[DFT-r2SCAN] Ta8Mo (I4/mmm), (301) surface: work function = 4.81 eV
[DFT-r2SCAN] orthorhombic Fe5Co6Si (#71), (123) facet: work function = 4.87 eV
[r2SCAN+rVV10] orthorhombic Sc5Sb4Se (#71), (105) facet: work function = 3.99 eV
[DFT-r2SCAN] hexagonal MnCuGa (#194), (0001) facet: work function = 3.74 eV
[r2SCAN+rVV10] orthorhombic Sc3NiSn2 (#62), (013) facet: work function = 4.03 eV
[DFT-r2SCAN] orthorhombic Tb2Ni2Zn (#71), (001) facet, without spin polarization: work function = 2.59 eV
[DFT-r2SCAN] orthorhombic CoNiSi (#62), (100) facet: work function = 4.41 eV
[DFT-r2SCAN] triclinic Cu5Au4Al (#2), (01-1) facet: work function = 4.67 eV
[DFT-r2SCAN] cubic LiAu3 (#221), (110) facet: work function = 4.24 eV
[DFT-r2SCAN] Sc2Ni2Zn (P4/m), (310) surface, no spin: work function = 3.55 eV
[DFT-r2SCAN] orthorhombic Hf8Ni4N (#74), (010) facet, without spin polarization: work function = 3.78 eV
[DFT-r2SCAN] tetragonal Zr5Ge4 (#92), (100) facet: work function = 3.96 eV
[DFT-r2SCAN] C40 NbSi2 (#180), (10-12) facet: work function = 4.75 eV [measured: NbSi2 (P6222): work function = 4.19 eV (298 K)]
[DFT-r2SCAN] Nb3Ni (Pm-3n), (111) surface, no spin: work function = 3.77 eV
[DFT-r2SCAN] orthorhombic CaTh4As5 (#71), (105) facet: work function = 3.04 eV
[DFT-r2SCAN] orthorhombic W2Mo3Si3 (#72), (121) facet: work function = 4.55 eV
[DFT-r2SCAN] tetragonal MoPd7 (#139), (114) facet: work function = 5.03 eV
[DFT-r2SCAN] tetragonal La2PtO4 (#139), (103) facet: work function = 4.90 eV
[DFT-r2SCAN] HfIrGe (Pnma), (210) surface: work function = 4.45 eV
[DFT-r2SCAN] monoclinic Sc5HfN5 (#12), (101) facet: work function = 2.33 eV
[DFT-r2SCAN] tetragonal LaMg6Sn2 (#123), (112) facet: work function = 3.96 eV
[r2SCAN+rVV10] Tb2MgNi2 (P4/mbm), (310) surface, no spin: work function = 3.46 eV
[DFT-r2SCAN] rhombohedral IrO3 (#167), (11-20) facet: work function = 6.79 eV
[DFT-r2SCAN] monoclinic Fe6Ga2Al (#12), (010) facet: work function = 4.70 eV